Calculated properties

formula  symmetry  functional  result
Ba3Bi2RuO9  P-1  DFT-r2SCAN  Ru 4d orbital occupancy per atom 5.6; occupied Ru 4d band centre relative to the VBM -4.25 eV; O 2p orbital occupancy per atom 5.1; occupied O 2p band centre relative to the VBM -2.88 eV
Ba2MgAu4Sb3  #115  r2SCAN+rVV10  Sb 5p orbital occupancy per atom 4.1; Sb 5p-band center vs. EF (occupied states) -3.41 eV
Li3Mg2F7  #36  DFT-r2SCAN  F 2p orbital occupancy per atom 5.8; occupied F 2p band centre relative to the VBM -1.29 eV
La4CoIn3  #123  DFT-r2SCAN  La 5d orbital occupancy per atom 2.2; La 5d-band center vs. EF (occupied states) -1.72 eV; La 4f orbital occupancy per atom 0.2; La 4f-band center vs. EF (occupied states) -1.04 eV; Co 3d orbital occupancy per atom 7.7; Co 3d-band center vs. EF (occupied states) -2.03 eV
calcium peroxide  #15  DFT-r2SCAN  O 2p orbital occupancy per atom 4.7; occupied O 2p band centre relative to the VBM -3.20 eV
La2Ni3SnGe4  #115  DFT-r2SCAN  Sn 5s orbital occupancy per atom 1.2; Sn 5s-band center vs. EF (occupied states) -8.55 eV; Sn 5p orbital occupancy per atom 2.5; Sn 5p-band center vs. EF (occupied states) -4.42 eV; Ge 4s orbital occupancy per atom 1.4; Ge 4s-band center vs. EF (occupied states) -8.94 eV
ZrRu4Sn3  #139  DFT-r2SCAN  Zr 4d orbital occupancy per atom 2.9; Zr 4d-band center vs. EF (occupied states) -3.48 eV; Ru 4d orbital occupancy per atom 7.6; Ru 4d-band center vs. EF (occupied states) -2.91 eV; Sn 5s orbital occupancy per atom 1.2; Sn 5s-band center vs. EF (occupied states) -9.23 eV
Ca2GaGe  #38  DFT-r2SCAN  Ga 4s orbital occupancy per atom 1.4; Ga 4s-band center vs. EF (occupied states) -5.95 eV; Ga 4p orbital occupancy per atom 2.8; Ga 4p-band center vs. EF (occupied states) -1.82 eV; Ge 4s orbital occupancy per atom 1.5; Ge 4s-band center vs. EF (occupied states) -8.09 eV
VS4I  #2  r2SCAN+rVV10  V 3d orbital occupancy per atom 3.9; V 3d-band center vs. EF (occupied states) -2.40 eV; S 3p orbital occupancy per atom 4.2; S 3p-band center vs. EF (occupied states) -3.91 eV; I 5p orbital occupancy per atom 5.1; I 5p-band center vs. EF (occupied states) -2.11 eV
Nb14AlSn  P4/mmm  DFT-r2SCAN  Sn 5p orbital occupancy per atom 2.8; Sn 5p-band center vs. EF (occupied states) -3.35 eV
FeTi3V2(PO4)6  R3  r2SCAN+U  P 3p orbital occupancy per atom 1.0; occupied P 3p band centre relative to the VBM -7.81 eV; O 2p orbital occupancy per atom 5.0; occupied O 2p band centre relative to the VBM -5.58 eV
SrBiSbO6  #163  DFT-r2SCAN  Sb 5p orbital occupancy per atom 1.0; occupied Sb 5p band centre relative to the VBM -3.77 eV; O 2p orbital occupancy per atom 5.0; occupied O 2p band centre relative to the VBM -1.62 eV